DFT results

We ran r2SCAN+rVV10 on monoclinic Sr3Al2As4 in C2/c, monoclinic and found that its main component V_zz of the EFG tensor at Al is 0.46 ×10²¹ V/m², its Al-site field-gradient asymmetry parameter is 0.56, its magnitude of the Al quadrupole coupling constant is 1.63 MHz and its highest Al NQR frequency is 0.463 MHz.
When tetragonal Ta2Nb2Rh in I4/mmm, tetragonal is calculated with DFT-r2SCAN, the main component V_zz of the EFG tensor at Ta is 2.97 ×10²¹ V/m², the Ta-site field-gradient asymmetry parameter is 0.00, the magnitude of the Ta quadrupole coupling constant is 227 MHz, the highest Ta NQR frequency is 48.7 MHz, the main component V_zz of the EFG tensor at Nb is 4.36 ×10²¹ V/m² and the Nb-site field-gradient asymmetry parameter is 0.00.
When Y3Mg2RhPt2Zn in Amm2 is calculated with DFT-r2SCAN, the main component V_zz of the EFG tensor at Zn is 3.21 ×10²¹ V/m², the Zn-site field-gradient asymmetry parameter is 0.34, the magnitude of the Zn quadrupole coupling constant is 9.47 MHz and the highest Zn NQR frequency is 2.78 MHz.
We ran DFT-r2SCAN on orthorhombic Pd3Pt3Al2 in Pmmm, orthorhombic and found that its main component V_zz of the EFG tensor at Al is 0.16 ×10²¹ V/m², its Al-site field-gradient asymmetry parameter is 0.86, its magnitude of the Al quadrupole coupling constant is 0.584 MHz and its highest Al NQR frequency is 0.158 MHz.
When tetragonal Mg8Zn in I4/mmm, tetragonal is calculated with DFT-r2SCAN, the main component V_zz of the EFG tensor at Zn is -0.54 ×10²¹ V/m², the Zn-site field-gradient asymmetry parameter is 0.00, the magnitude of the Zn quadrupole coupling constant is 1.60 MHz and the highest Zn NQR frequency is 0.479 MHz.
We ran DFT-r2SCAN on tetragonal Ni12Sn3Si in P4/mmm, tetragonal and found that its main component V_zz of the EFG tensor at Si is -0.53 ×10²¹ V/m² and its Si-site field-gradient asymmetry parameter is 0.00.
We ran DFT-r2SCAN on tetragonal YMnAl5 in P4/mmm, tetragonal and found that its main component V_zz of the EFG tensor at Y is -3.11 ×10²¹ V/m², its Y-site field-gradient asymmetry parameter is 0.00, its main component V_zz of the EFG tensor at Mn is 0.85 ×10²¹ V/m², its Mn-site field-gradient asymmetry parameter is 0.00, its magnitude of the Mn quadrupole coupling constant is 6.75 MHz and its highest Mn NQR frequency is 2.03 MHz.
When orthorhombic Pd2IrS2 in Ibam, orthorhombic is calculated with DFT-r2SCAN, the main component V_zz of the EFG tensor at S is -6.58 ×10²¹ V/m², the S-site field-gradient asymmetry parameter is 0.24, the magnitude of the S quadrupole coupling constant is 11.0 MHz and the highest S NQR frequency is 5.58 MHz.
We ran DFT-r2SCAN on monoclinic Cs2Rb3KF6 in C2/m, monoclinic and found that its main component V_zz of the EFG tensor at Cs is 2.32 ×10²¹ V/m², its Cs-site field-gradient asymmetry parameter is 0.90, its magnitude of the Cs quadrupole coupling constant is 0.192 MHz, its highest Cs NQR frequency is 0.038 MHz, its main component V_zz of the EFG tensor at K is 0.82 ×10²¹ V/m² and its K-site field-gradient asymmetry parameter is 0.49.
When tetragonal TiNiAl2 in P4/mmm, tetragonal is calculated with DFT-r2SCAN, the main component V_zz of the EFG tensor at Ti is 0.62 ×10²¹ V/m², the Ti-site field-gradient asymmetry parameter is 0.00, the magnitude of the Ti quadrupole coupling constant is 3.68 MHz, the highest Ti NQR frequency is 0.788 MHz, the main component V_zz of the EFG tensor at Ni is 0.32 ×10²¹ V/m² and the Ni-site field-gradient asymmetry parameter is 0.00.
We ran DFT-r2SCAN on Ti5Rh6Ga in Immm and found that its main component V_zz of the EFG tensor at Ga is -1.58 ×10²¹ V/m², its Ga-site field-gradient asymmetry parameter is 0.04, its magnitude of the Ga quadrupole coupling constant is 6.52 MHz and its highest Ga NQR frequency is 3.26 MHz.
We ran DFT-r2SCAN on LaMg9Ag2 in I41/amd and found that its main component V_zz of the EFG tensor at La is -1.75 ×10²¹ V/m², its La-site field-gradient asymmetry parameter is 0.00, its magnitude of the La quadrupole coupling constant is 8.72 MHz, its highest La NQR frequency is 1.87 MHz, its main component V_zz of the EFG tensor at Ag is 2.32 ×10²¹ V/m² and its Ag-site field-gradient asymmetry parameter is 0.07.
When orthorhombic Hf2Co2Sn in Cmmm, orthorhombic is calculated with DFT-r2SCAN, the main component V_zz of the EFG tensor at Hf is -15.7 ×10²¹ V/m², the Hf-site field-gradient asymmetry parameter is 0.92, the magnitude of the Hf quadrupole coupling constant is 1279 MHz, the highest Hf NQR frequency is 249 MHz, the main component V_zz of the EFG tensor at Co is 7.70 ×10²¹ V/m² and the Co-site field-gradient asymmetry parameter is 0.29.
We ran r2SCAN+rVV10 on monoclinic CsAcMgTe3 in P2_1/m, monoclinic and found that its main component V_zz of the EFG tensor at Cs is -2.48 ×10²¹ V/m², its Cs-site field-gradient asymmetry parameter is 0.47, its magnitude of the Cs quadrupole coupling constant is 0.206 MHz, its highest Cs NQR frequency is 0.043 MHz, its main component V_zz of the EFG tensor at Mg is -0.74 ×10²¹ V/m² and its Mg-site field-gradient asymmetry parameter is 0.63.
When Ba4SiP4 in P42/nmc is calculated with r2SCAN+rVV10, the main component V_zz of the EFG tensor at Ba is 6.04 ×10²¹ V/m², the Ba-site field-gradient asymmetry parameter is 0.94, the magnitude of the Ba quadrupole coupling constant is 34.5 MHz, the highest Ba NQR frequency is 19.6 MHz, the main component V_zz of the EFG tensor at Si is 0.24 ×10²¹ V/m² and the Si-site field-gradient asymmetry parameter is 0.00.
When tetragonal LaRuRhSi2 in I-4m2, tetragonal is calculated with DFT-r2SCAN, the main component V_zz of the EFG tensor at Si is 2.54 ×10²¹ V/m² and the Si-site field-gradient asymmetry parameter is 0.55.